Calculations on orthorhombic PNO in I2_12_12_1, #24 with DFT-LDA yield a volume of 12 Å³ per atom. Calculations on tetragonal Ba2Cu2CoO2Se2 in I4/mmm, #139 with MS1 (remark: doubtful: it includes the strain energy of another functional's geometry) yield a formation energy of -1.3 eV per atom.